Simulation summary

- CrIrGa2 (space group Fm-3m): DFT-PBEsol compression modulus 176 GPa
- RuCo4Ni2(100) surface (space group #107), 3.8 Å thick: DFT-PBEsol magnetic moment per atom 1.2 μ_B/atom
- Cr2SbTe6 (space group #162): MACE-MPA-0 (machine-learned potential) (remark: not the ground state) Hill shear modulus 11.54 GPa, VRH Young's modulus 31.26 GPa, C11 60.49 GPa, C12 23.52 GPa, C13 28.75 GPa, C33 41.34 GPa
- Co2Ag2Cu3(001) surface (space group #12), 11.8 Å thick: EAM (force field) surface energy 1.2 J/m^2
- CaLaAl2Si2 (space group P-3m1), neutral Ca interstitial, 24-atom cell, from the pure elements: MACE-MPA-0 (machine-learned potential) defect formation energy 2.4 eV
- Sr3NbFe2O9 (space group P-3m1), neutral Nb-on-Sr antisite (site 2 of 2), 45-atom cell, from the pure elements: DFT-PBEsol (remark: doubtful) defect formation energy 2.4 eV
- Ga3AlP3Sb (space group R3m): mBEEF (remark: doubtful: it includes the strain energy of another functional's geometry) E_form -0.4 eV per atom
- NiPtBi2(11-20) surface (space group #164), 10.7 Å thick: DFT-r2SCAN electron work function 4.3 eV
- SrCa3Zr4O12 (space group #6): MS0 threshold energy for strong absorption (10 per micrometer) 4.910 eV, reflectance at 589 nm 12.63 %, 589 nm refractive index 2.103, Im(ñ) at 589 nm 0.000, 193 nm refractive index 2.469, Im(ñ) at 193 nm 1.160
- TaNb6MoC4 (space group #156), neutral Nb-site vacancy (site 5 of 6), vs. pure elements, 48 atoms/cell: SevenNet-l3i5 (machine-learned potential) defect formation energy 4.1 eV
- TaAlCo3Cu (space group #160): EAM (force field) transverse acoustic velocity vT in polycrystalline form 2.476 km/s, θD from the mean sound velocity 349.6 K
- N2S3Cl2 (space group #4), isolated sheet, 1-layer-thick film: TASK calculated direct band gap 2.419 eV
- Y2Pd4CuGa3 (space group C222), Li substituting for Pd (site 2 of 3), 1 in 12: HSEsol DOS within ~0.4 eV of EF 0.414 states/eV per atom
- GaSF, Br atom occupying a S lattice site in a sheet, 1 in every 12 substituted: DFT-r2SCAN unit cell dimension a 3.693 Å, distance between the outermost atomic planes 2.768 Å, average bond length at the dopant site (3 nearest neighbors) 2.625 Å, per-atom area change ΔA/A0 3.518 %
- MnRhAs (space group P63mc): PBEsol+DMFT calculated bandgap 0.0 eV
- InSn2Te3 (space group P-3m1), (11-20) surface, 8.8 Å film: r2SCAN+SOC IP 4.5 eV
- FrK2CrO4(100) surface (space group #121), 15.9 Å thick: DFT-r2SCAN largest atomic spin magnetic moment 0.841 μ_B
- VPt4 (space group #87): MEAM (force field) C44 123.5 GPa, Poisson's ratio (Voigt–Reuss–Hill average) 0.337, longitudinal wave velocity of the polycrystalline aggregate 4.704 km/s, transverse acoustic velocity vT in polycrystalline form 2.335 km/s, θD from the mean sound velocity 318.7 K
- MgNiP2O7 (space group #5), As atom occupying an O lattice site (site 1 of 4), 1 in every 21 substituted: revTPSS net spin magnetization integrated over the cell 7 μ_B, largest atomic spin magnetic moment 1.690 μ_B
- 2H-TaS2, Si atom occupying a S lattice site, 1 in every 16 substituted: rev-vdW-DF2 DOS within ~0.4 eV of EF 0.643 states/eV per atom
- In3BiTe4 (space group #139): PET-MAD-S 1.6 (machine-learned potential) compression modulus 38 GPa
- TaW3S2Se6 (space group #187): mBEEF DOS within ~0.4 eV of EF 0.166 states/eV per atom
- chalcopyrite AgGaS2 (space group #122), Pt atom occupying an Ag lattice site, 1 in every 8 substituted: SOGGA11 (remark: doubtful: the moment doesn't fit the electron count, so bands are partly filled on this k-mesh) net spin magnetization integrated over the cell 0.852 μ_B, largest atomic spin magnetic moment 0.396 μ_B
- VFeSb(10-10) surface (space group #194), 11.3 Å thick: DFT-r2SCAN electron work function 4.4 eV
- LiHSe (space group Ama2): PET-OMAD-S (machine-learned potential) volume per atom 17 Å³ per atom
- Zr2PtPdAl2 (space group P-6m2): r2SCAN+rVV10 DOS within ~0.4 eV of EF 0.591 states/eV per atom
- ZrRuAl(100) surface (space group #63), 6.1 Å thick: DFT-HSE06 DOS within ~0.2 eV of EF 0.458 states/eV per atom
- CaO2(010) surface (space group #15), 8.9 Å thick: WC E_vac − E_CBM 0.9 eV
- Pd4Au5, slab model of the (001) surface, slab thickness ca. 12 Å, Miller indices {100} referred to the underlying cubic lattice: DFT-HSE06 calculated bandgap 0.0 eV
- RbSr2TaO5 (space group Immm), (010) surface, 6.2 Å film: DFT-HSE06 average nearest-neighbor distance 2.151 Å, film thickness (nucleus to nucleus) 4.972 Å, closest atom–atom distance 1.913 Å
- Mo2GaC(11-20) surface (space group #160), 4.5 Å thick: SevenNet-l3i5 (machine-learned potential) surface energy 1.9 J/m^2
- K5PdO2Br (space group #123), neutral interstitial K, calculated in a cell of 36 atoms: DFT-PBEsol net spin magnetization integrated over the cell 0.946 μ_B, largest atomic spin magnetic moment 0.021 μ_B